Computed values

Calculations on Au$_{2}$GaBS$_{4}$ [I$\bar{4}$] with BSE on r2SCAN yield a S K-edge linear dichroism of 0.06 Mb and an E$_{CBM}$ − E$_{peak}$ for the first S K-edge XANES peak (BSE) of -1.0 eV. Calculations on Li5BiS4 [P2/m] with BSE on r2SCAN yield a S K-edge linear dichroism of 0.32 Mb and an E$_{CBM}$ − E$_{peak}$ for the first S K-edge XANES peak (BSE) of 0.6 eV. With BSE on r2SCAN, we obtain for paraelectric SbSI [Pnma] a S K-edge linear dichroism of 0.15 Mb and an E$_{CBM}$ − E$_{peak}$ for the first S K-edge XANES peak (BSE) of 0.2 eV. Calculations on ordered GeSe$_{0.75}$S$_{0.25}$ [Pmn2$_{1}$] with BSE on r2SCAN yield a S K-edge linear dichroism of 0.05 Mb and an E$_{CBM}$ − E$_{peak}$ for the first S K-edge XANES peak (BSE) of -1.1 eV. Calculations on AgPtPS$_{2}$ [Cmc2$_{1}$] with BSE on r2SCAN yield a S K-edge linear dichroism of 0.26 Mb and an E$_{CBM}$ − E$_{peak}$ for the first S K-edge XANES peak (BSE) of -0.1 eV. With BSE on r2SCAN, we obtain for the thallium copper hafnium sulfide TlCuHfS$_{3}$ [Cmcm] a S K-edge linear dichroism of 0.18 Mb and an E$_{CBM}$ − E$_{peak}$ for the first S K-edge XANES peak (BSE) of -0.4 eV. With BSE on r2SCAN, we obtain for Ba$_{5}$In$_{4}$Te$_{4}$S$_{7}$ [Imm2] a S K-edge linear dichroism of 0.26 Mb and an E$_{CBM}$ − E$_{peak}$ for the first S K-edge XANES peak (BSE) of 0.6 eV. Calculations on Zn3BeS4 [R3m] with BSE on r2SCAN yield a S K-edge linear dichroism of 0.09 Mb and an E$_{CBM}$ − E$_{peak}$ for the first S K-edge XANES peak (BSE) of -0.6 eV. With BSE on r2SCAN, we obtain for CuInSeS [I212121] a S K-edge linear dichroism of 0.09 Mb and an E$_{CBM}$ − E$_{peak}$ for the first S K-edge XANES peak (BSE) of -0.9 eV. Calculations on AgAsS [Pnma] with BSE on r2SCAN yield a S K-edge linear dichroism of 0.38 Mb and an E$_{CBM}$ − E$_{peak}$ for the first S K-edge XANES peak (BSE) of -0.6 eV.